Simulation summary

Formula & Space group & Functional & Magnetic moment per atom [μB per atom] \\
\hline
TaNiIr2 & Pmma & r²SCAN & 0.0 \\
orthorhombic antiperovskite Ca3GeO & Pnma & r²SCAN & 0.0 \\
MnFe2N3 & I-4m2 & r²SCAN & 0.0 \\
GaP2H3 & Cc & r²SCAN & 0.0 \\
LaTa7N2 & P4/mmm & r²SCAN & 0.0 \\
Hf5CrTe2 & I4/mcm & r2SCAN+rVV10 & 0.0 \\
CuIrS2 & Pnma & r²SCAN & 0.0 \\
NaZnN & Cmme & r2SCANh & 0.0 \\